Calculated properties

alpha-titanium (P6_3/mmc, No. 194) was studied in LDA, where its electronic density of states near the Fermi level (within about 0.2 eV) equals 1.074 states/eV per atom and its mean carrier speed at the Fermi energy equals 2.729 10⁵ m/s.
InGaAl2Sb4 (P-4m2, No. 115) was studied in r²SCAN, where its calculated bandgap energy equals 0.78 eV.
IrCo5 (Cmmm, No. 65) (-3% uniaxial deformation along [100]) was studied in PBEsol, where its magnetic moment equals 1.32 μB/atom.
FeSn2 (iron distannide) (Fmmm, No. 69) (+2% uniaxial deformation along [001]) was studied in PBE, where its magnetic moment equals 0.00 μB/atom.
Within PBEsol, In2Ga2As3P (P3m1) is found to have an atomic volume of 24.7 Å³/atom.
Within LAK, a sheet of InSe is found to have an electron affinity (EA) of 4.37 eV.
Ti2NbN3 (P-3m1, No. 164) was studied in SevenNet-l3i5 (machine-learned potential) (remark: without LO-TO splitting), where its highest optical phonon frequency at Γ equals 585 cm⁻¹.
SnGe (Imm2) (-1% biaxial strain in the (010) plane) was studied in r²SCAN, where its cell parameter a equals 4.278 Å, its cell parameter along the b axis equals 4.368 Å, its lattice constant c equals 30.47 Å, its D_calc equals 5.580 g/cm^3, its average nearest-neighbor distance ⟨d_NN⟩ equals 2.608 Å and its d_min(Ge–first shell) equals 2.524 Å.
Within PBEsol, CsTlHfF6 (P3m1, No. 156) is found to have a calculated bandgap energy of 5.87 eV.
Within WC, LaTiO2Te (P4/mmm, No. 123) (remark: doubtful) is found to have a maximum spin magnetic moment on a single atom of 0.000 μB.
K3Li3PAs (R3m, No. 160) (biaxial ε_∥ = +0.8%, (0001) plane) was studied in PBEsol, where its ΔE vs. the undeformed cell equals 0.245 meV atom⁻¹ and its average of the two in-plane principal stresses (tension taken as positive) equals 0.259 GPa.
Within SevenNet-0 (machine-learned potential), NbMoCSi (Pmm2, No. 25) is found to have a ΔE relative to the P3m1 ordered structure (14% unlike pairs) of -52.69 meV atom⁻¹.
Within PBE, MoCr2Si6 (C222) (remark: doubtful: the gap is so narrow that the bands may be inverted) is found to have a hole conductivity effective mass (directional harmonic mean) of 0.750 m0.
InAlNSb (P3m1) (-1% uniaxial strain along [0001]) was studied in PBE, where its lowest Γ-point phonon frequency excluding acoustic modes (imaginary reported as negative) equals 60.21 cm⁻¹.
Within MACE-MPA-0 (machine-learned potential), ScTiCu2 (P4/mmm, No. 123) is found to have an atomic volume of 16.0 Å³/atom.
Mg3Hg3Se2Te4 (P3m1, No. 156) was studied in PET-MAD-S 1.6 (machine-learned potential), where its atomic volume equals 32.2 Å³/atom.